Simulation summary

## Hf2Ti2CN3 [R3m], neutral C vacancy, 32-atom cell, from the pure elements
PBEsol results
formation energy: 1.48 eV

## K₂PdCl₄ (potassium tetrachloropalladate(II)) [P4/mmm, no. 123], neutral K vacancy, (001) biaxial strain ε = +0.75%, 28-atom cell, relative to the pure elements
LDA results
remark: doubtful: it includes the strain energy of another functional's geometry
formation energy: 4.70 eV

## Sc₃AlN₄ [C2/m, no. 12], neutral Al-on-Sc antisite defect (site 1 of 2), 32-atom supercell, referenced to the pure elements
SevenNet-l3i5 (machine-learned potential) results
formation energy: 1.85 eV

## θ-Al₂Cu [I4/mcm, no. 140], neutral Cu vacancy, supercell size: 24 atoms, chemical potential limit: Cu-rich
SevenNet-l3i5 (machine-learned potential) results
formation energy: 0.97 eV

## Ga₄AlPAs₄ [Cm, no. 8], neutral P-on-As antisite defect (site 4 of 4), 30-atom supercell, referenced to the pure elements
r²SCAN results
remark: doubtful: it includes the strain energy of another functional's geometry
formation energy: -0.11 eV

## Cd₂Hg₃Se₂Te₃ [Cm, no. 8], neutral interstitial F atom, 30-atom supercell, referenced to the pure elements
PBE results
formation energy: -1.89 eV

## LaB5C [P4mm], neutral La vacancy, 56-atom cell, from the pure elements
PBE results
formation energy: 1.67 eV

## β-tin nitride [P6₃/m, no. 176], neutral N vacancy (site 2 of 2), supercell size: 28 atoms, chemical potential limit: N-rich
PBE results
formation energy: 0.79 eV

## Mo₄S₆TeSe [Cm, no. 8], neutral S-on-Mo antisite defect (site 4 of 4), 24-atom supercell, referenced to the pure elements
rVV10 results
remark: doubtful: it includes the strain energy of another functional's geometry
formation energy: 4.75 eV

## delta-molybdenum mononitride [P6₃mc, no. 186], neutral Mo vacancy (site 1 of 2), supercell size: 32 atoms, chemical potential limit: N-rich
PBE results
remark: doubtful
formation energy: 0.10 eV

## Hf₂Ta₃C₅ [C2/m, no. 12], neutral Ta vacancy (site 2 of 2), 30-atom supercell, referenced to the pure elements
optB86b-vdW results
remark: doubtful: it includes the strain energy of another functional's geometry
formation energy: 5.48 eV

## Zn₂InAl₃O₈ [P1, no. 1], neutral Al vacancy (site 3 of 3), 28-atom supercell, referenced to the pure elements
MACE-MPA-0 (machine-learned potential) results
formation energy: 11.16 eV

## GaAlO₃ [R32, no. 155], neutral Al vacancy, 40-atom supercell, referenced to the pure elements
PBEsol results
formation energy: 12.22 eV

## Si₂GeSn [P3m1, no. 156], neutral Sn-on-Si antisite defect (next to 3 Ge and 1 Si), 32-atom supercell, referenced to the pure elements
r²SCAN results
formation energy: 0.10 eV

## InGa₅As₂Sb₄ [P3m1, no. 156], neutral Sb vacancy (site 4 of 4), 36-atom supercell, referenced to the pure elements
PBEsol+D3(BJ) results
remark: doubtful: it includes the strain energy of another functional's geometry
formation energy: 2.97 eV

## elpasolite dipotassium sodium hexafluoroaluminate, neutral K vacancy, 40-atom supercell, referenced to the pure elements
LDA results
remark: doubtful: it includes the strain energy of another functional's geometry
formation energy: 7.15 eV

## Ga₄Al₄P₅As₃ [Cm, no. 8], neutral As-on-P antisite defect (site 1 of 5), 32-atom supercell, referenced to the pure elements
MACE-MPA-0 (machine-learned potential) results
formation energy: 0.18 eV

## HfSnS₂Se₂ [P3m1, no. 156], neutral S vacancy (next to 3 Hf), 24-atom supercell, referenced to the pure elements
r²SCAN results
remark: doubtful: it includes the strain energy of another functional's geometry
formation energy: 4.41 eV

## NiFe [P-6m2, no. 187], neutral Fe vacancy, supercell size: 36 atoms, chemical potential limit: Ni-rich
rSCAN results
remark: doubtful: it includes the strain energy of another functional's geometry
formation energy: 1.46 eV

## In₃GaSe₃S [P3m1, no. 156], neutral Se-on-S antisite defect, 32-atom supercell, referenced to the pure elements
PET-OMat-S+D3(BJ) (machine-learned potential) results
formation energy: 0.22 eV

## Sn₃Ge₃N₈ [P-6, no. 174], neutral Sn vacancy, 28-atom supercell, referenced to the pure elements
PBEsol results
remark: doubtful: it includes the strain energy of another functional's geometry
formation energy: 7.53 eV

## ZrAs (zirconium monoarsenide) [Fm-3m, no. 225], neutral interstitial O atom, supercell size: 32 atoms, chemical potential limit: Zr-rich
PBE results
formation energy: -1.82 eV

## Mg₂TeS [P-4m2, no. 115], neutral Te vacancy, 32-atom supercell, referenced to the pure elements
LDA results
remark: doubtful: it includes the strain energy of another functional's geometry
formation energy: 3.30 eV

## In₂GaN₃ [C2/m, no. 12], neutral Ga vacancy, +2.25% equibiaxial strain in (10-10) ∥ cubic {211}, supercell size: 24 atoms, pure elemental reservoirs
PBE results
remark: doubtful: it includes the strain energy of another functional's geometry
formation energy: 4.74 eV

## elpasolite cesium silver antimony chloride, neutral Cs vacancy, 30-atom supercell, referenced to the pure elements
PBE results
formation energy: 4.01 eV

## hcp osmium, neutral interstitial O atom, 36-atom supercell, referenced to the pure elements
LAK results
remark: doubtful: it includes the strain energy of another functional's geometry
formation energy: 3.23 eV

## ScInAl₂O₆ [R3, no. 146], neutral In-on-Sc antisite defect, 40-atom supercell, referenced to the pure elements
rev-vdW-DF2 results
remark: doubtful: it includes the strain energy of another functional's geometry
formation energy: 5.35 eV

## W4S3O5, neutral O vacancy (site 4 of 4) in a sheet, 36-atom cell, from the pure elements
LDA results
remark: doubtful: it includes the strain energy of another functional's geometry
formation energy: 5.05 eV

## CoSbS (cobalt antimony sulfide) [P2₁3, no. 198], neutral interstitial S, 24-atom supercell, referenced to the pure elements
LAK results
remark: doubtful: it includes the strain energy of another functional's geometry
formation energy: 4.65 eV

## HfTiO₄ (hafnium titanate) [P2₁/m, no. 11], neutral Ti vacancy, 24-atom supercell, referenced to the pure elements
MACE-MPA-0 (machine-learned potential) results
formation energy: 11.51 eV

## Al₃GaO₆ [R3, no. 146], neutral O vacancy (site 1 of 2), 40-atom supercell, referenced to the pure elements
LDA results
remark: doubtful: it includes the strain energy of another functional's geometry
formation energy: 7.40 eV

## Ruddlesden–Popper Ba₃Zr₂O₇, neutral O vacancy (site 1 of 3), 24-atom supercell, referenced to the pure elements
PBEsol results
formation energy: 6.58 eV